First-principles data

TiLi₂Na₂S₂O₂ (C2/m, monoclinic), at a pressure of 16 GPa by r2SCAN => longest distance from O to its first shell of neighbours 2.032 Å, change in volume -16.63 %
TiHf₂SiO₈ (Cmm2, orthorhombic), biaxial ε_∥ = -1%, (001) plane by PBEsol => longest distance from O to its first shell of neighbours 2.071 Å, strain normal to the (001) plane 0.619 %
C₂H₈MgN₂O₄S₂ (P2₁/c, monoclinic), at a pressure of 8 GPa by HSE06+D3 => longest distance from O to its first shell of neighbours 0.989 Å, change in volume -25.68 %
Ca2WSeO8 (P2/c), +2.25% uniaxial strain along [100] by HSE06 => longest distance from O to its first shell of neighbours 1.788 Å, mean transverse strain -0.695 %
Li₂Si₃O₇ (Pbcm, orthorhombic), -1.6% strain applied along the [100] axis by HSE06 => longest distance from O to its first shell of neighbours 1.657 Å, mean transverse strain 0.409 %
N-Nb2O5 (C2/m), +2% biaxial strain in the (001) plane by HSE06 (remark: doubtful: the result may have an error that comes from the set-up or the analysis) => longest distance from O to its first shell of neighbours 2.040 Å
RuGd₃O₇ (Cmcm, orthorhombic), biaxial ε_∥ = -2.25%, (010) plane by PBEsol => longest distance from O to its first shell of neighbours 2.280 Å, strain normal to the (010) plane 2.227 %
C₇H₉NO₂S (P1, triclinic), at a pressure of 3 GPa by HSE06+D3 => longest distance from O to its first shell of neighbours 1.431 Å, change in volume -13.87 %
kyanite (Al₂SiO₅) by r2SCAN => longest distance from O to its first shell of neighbours 1.988 Å
C₁₀HgMn₂O₁₀ (P-1, triclinic), at a pressure of 3 GPa by r2SCAN+rVV10 => longest distance from O to its first shell of neighbours 1.148 Å, change in volume -12.25 %
Ge2SnSiO8 (Pmmm), -2% uniaxial strain along [001] by r2SCAN => longest distance from O to its first shell of neighbours 1.970 Å, mean transverse strain 0.211 %
HfGeN₂O (Cc, monoclinic), biaxial ε_∥ = -0.5%, (001) plane by HSE06 => longest distance from O to its first shell of neighbours 1.919 Å, strain normal to the (001) plane 0.494 %
CuGeO₃ (P2₁/c, monoclinic), biaxial ε_∥ = +1.5%, (001) plane by r2SCAN => longest distance from O to its first shell of neighbours 2.149 Å, strain normal to the (001) plane -1.218 %
InAg₃P₂O₈ (C2/m, monoclinic), biaxial ε_∥ = -1.5%, (001) plane by HSE06 => longest distance from O to its first shell of neighbours 1.548 Å, strain normal to the (001) plane 2.401 %
AgV₂O₆ (P-1, triclinic) by PBEsol => longest distance from O to its first shell of neighbours 1.983 Å
RuO₂ (C2/m, monoclinic), biaxial ε_∥ = -0.5%, (001) plane by r2SCAN => longest distance from O to its first shell of neighbours 1.995 Å, strain normal to the (001) plane 0.739 %
Ta₂Sr₂O₇ (Cmc2₁, orthorhombic), +0.75% strain applied along the [010] axis by r2SCAN => longest distance from O to its first shell of neighbours 2.164 Å, mean transverse strain -0.121 %
SnHf₃Cd₄O₁₂ (P-1, triclinic), +3% strain applied along the [001] axis by r2SCAN => longest distance from O to its first shell of neighbours 2.391 Å, mean transverse strain -0.751 %
LuSeO₃F (P-1, triclinic), biaxial ε_∥ = -1%, (001) plane by r2SCAN => longest distance from O to its first shell of neighbours 1.734 Å, strain normal to the (001) plane -0.221 %
Ba2Pd3O5 (Cmmm), at 5 GPa by r2SCAN => longest distance from O to its first shell of neighbours 2.036 Å, change in volume -5.066 %
gamma-Li₃PO₄, biaxial ε_∥ = +3%, (010) plane by r2SCAN => longest distance from O to its first shell of neighbours 1.550 Å, strain normal to the (010) plane -2.361 %
Ir₂TiWO₈ (Cmm2, orthorhombic), biaxial ε_∥ = -1%, (100) plane by r2SCAN => longest distance from O to its first shell of neighbours 2.049 Å, strain normal to the (100) plane 0.474 %
NbInP₂O₈ (C2/m, monoclinic), at a pressure of 9 GPa by HSE06 => longest distance from O to its first shell of neighbours 1.548 Å, change in volume -22.47 %
C5H10N2O6 (P21), at 2 GPa by r2SCAN+D3(BJ) => longest distance from O to its first shell of neighbours 1.265 Å, change in volume -8.913 %